DFT results

PBEsol predicts that the (100) surface of CoCuAl2 (Pmn21) (8.2 Å film) has a surface energy σ of 1.56 J/m^2.
PBE predicts that the (001) face of low cristobalite (SiO2) (8.8 Å thin film) has a surface energy σ of 1.91 J/m^2. As measured, SiO2 (amorphous) has a mean surface energy of 0.259 J/m² (296 K, heat of solution).